DFT results

Task: estimate the HISS result for Pb_Tl in monoclinic HCuTlSeO5 (P2_1/m, no. 11) (1 in 4) (remark: not the ground state).
Answer: calculated gap between the highest occupied and lowest unoccupied levels 0.422 eV, total magnetization of the cell 3 μB and largest atomic spin magnetic moment 0.817 μB